DFT results

We ran r²SCAN on cubic ScNiCuSn (F-43m, cubic) and found that its ε″ (interband, 0.5 eV) is 21, its ε″ (interband, 0.75 eV) is 21, its ε″ (interband, 1 eV) is 15, its ε″ (interband, 1.25 eV) is 28, its ε″ (interband, 1.5 eV) is 24 and its ε″ (interband, 2 eV) is 23. When SrCdBi2 (I4/mmm) is calculated with r²SCAN+rVV10, the ε″ (interband, 3 eV) is 17 and the ε″ (interband, 5 eV) is 6.3. When orthorhombic LiTl2GeCl5 (Cmc21, orthorhombic) is calculated with r²SCAN+rVV10, the Tl 6s PDOS per atom integrated over occupied states is 1.9, the barycentre of the filled part of the Tl 6s band referenced to the valence band edge Ev is -3.22 eV, the Tl 6p PDOS per atom integrated over occupied states is 0.8, the Ge 4s PDOS per atom integrated over occupied states is 1.9, the barycentre of the filled part of the Ge 4s band referenced to the valence band edge Ev is -5.59 eV and the Ge 4p PDOS per atom integrated over occupied states is 1.5. When YAgSn2S4 (P2/m) is calculated with r²SCAN shifted to the HSE06 gap, the calculated optical absorption onset relative to Eg is 0.72 eV, the energy at which direct absorption first reaches 10 per micrometre is 2.30 eV, the α_dir(589 nm) is 3.9 per μm and the ideal PCE at 0.5 μm absorber thickness (direct transitions only) is 17.0 %.